1. pyroxene CaGe₂O₆Zn: r²SCAN net spin moment 0.00 μB/atom